Calculated properties

| Crystal | Space group | System | Theory | Result |
|---|---|---|---|---|
| monoclinic V₁₀Mn | C2/m, #12 | (100)-oriented surface, 20.6 Å film | DFT (r2SCAN) | density of states within about 0.2 eV of the Fermi level 1.369 states/eV per atom |
| orthorhombic Cs₂CuAgO₂ | Fmmm, #69 | - | hybrid DFT (HSE06) | bulk modulus 24 GPa |